Simulation summary

Q: What does optPBE-vdW give for the (110) surface of Hf3Ru2Ni in P4/mmm (6.8 Å film)?
A: The calculated band-gap energy is 0.00 eV.

Task: estimate the PET-OMat-S (machine-learned potential) result for Li substituting for Te (site 3 of 5) in Ga7Te10 in R32 (1 in 20).
Answer: substitutional energy -0.27 eV